DFT results

Ni7Ge in Fm-3m, #225 was studied in r²SCAN, where its lattice constant a equals 7.022 Å. Within HSEsol, a Mg2HgZnS4(11-20) slab in P3m1, #156 (4.0 Å thick film) is found to have an electron affinity of 3.42 eV. Within HSE, a neutral rhodium antisite on the cobalt site (Rh_{Co}) in CaRhCoP2 in I-4m2, #119 (25-atom cell, μi = μi(pure element)) (remark: doubtful: it includes the strain energy of another functional's geometry) is found to have a defect formation energy of -1.14 eV. Within PET-OMat-S (machine-learned potential), Sc3AgAl3Ge2 in P-62m, #189 is found to have a shear modulus (Hill average) of 40.88 GPa, a Young's modulus (Hill average) of 106.4 GPa, an elastic constant C11 of 131.6 GPa, an elastic constant C12 of 75.86 GPa, an elastic constant C13 of 59.82 GPa and an elastic constant C33 of 148.9 GPa. Within PET-MAD-S 1.6 (machine-learned potential), FrNa2Li3P2 in R-3m is found to have a volume of 25.6 Å³/atom. Within GGA-PBEsol, a neutral Sc vacancy in ScPd5S in P4/mmm (28-atom cell, from the pure elements) is found to have a defect formation energy of 4.57 eV. Within GGA-PBEsol, BaSr2CaSb2O in I4mm, #107 (remark: doubtful) is found to have a static permittivity of 20.5. Within r²SCAN, Ge3Sn5 in I-42m, #121 is found to have a volume of 30.3 Å³/atom.